Simulation summary

Formula; Space group; System; Method; Remark; Result
ZnIn₂As₂Se; Imm2; (100) surface; RPBE; -; nitrogen adsorption energy calculated with the RPBE functional 2.01 eV
CaFeP; P4/nmm; (001) surface; RPBE; -; nitrogen adsorption energy calculated with the RPBE functional -0.46 eV
Ni₂Zn₃Ge; Fd3̄m; (100) surface; RPBE; -; nitrogen adsorption energy calculated with the RPBE functional 0.95 eV
ZrTa2N; P4/nmm; (001) surface; RPBE; -; nitrogen adsorption energy calculated with the RPBE functional 0.95 eV
TmNiIr; Imma; (001) surface, slab: large; RPBE; -; "nitrogen adsorption energy calculated with the RPBE functional -0.68 eV; oxygen adsorption energy calculated with the RPBE functional -1.24 eV; RPBE adsorption energy difference E_ads(N) − E_ads(O) 0.56 eV"
C15 CaIr₂; Fd3̄m; (111) surface; RPBE; -; "nitrogen adsorption energy calculated with the RPBE functional -0.43 eV; N₂ adsorption energy (RPBE) -1.08 eV; DFT-RPBE adsorption energy of atomic nitrogen minus that of N₂ 0.65 eV"
TmAsS; Pnma; (100) surface; RPBE; -; nitrogen adsorption energy calculated with the RPBE functional 2.20 eV
YIrCd₂; Cmcm; -; RPBE; +0.59 eV on another face; nitrogen adsorption energy calculated with the RPBE functional 0.01 eV
Sm₂Mg₂Zn₁₅; R3̄m; (0001) surface; RPBE; relaxed again to a volume 8% larger than its try's; nitrogen adsorption energy calculated with the RPBE functional -0.55 eV
dihafnium nitride; P4₂/mnm; -; RPBE; −2.09 eV on another face; nitrogen adsorption energy calculated with the RPBE functional -3.19 eV
Tm3S4; Cmmm; (201) surface; RPBE; -; nitrogen adsorption energy calculated with the RPBE functional 0.62 eV
ScZr4N4; I4/m; -; RPBE; −2.99 eV on another face; nitrogen adsorption energy calculated with the RPBE functional -3.40 eV
Ho₃P₂Se; P3̄m1; (101̄2) surface; RPBE; -; nitrogen adsorption energy calculated with the RPBE functional 0.24 eV
GdMnB₄; Pbam; (211) surface; RPBE; -; nitrogen adsorption energy calculated with the RPBE functional -1.22 eV
Ni₄Ir₂In₂C; P4/mmm; (112) surface; RPBE; -; nitrogen adsorption energy calculated with the RPBE functional -0.17 eV
ScTi4N5; Immm; -; RPBE; -; nitrogen adsorption energy calculated with the RPBE functional 1.22 eV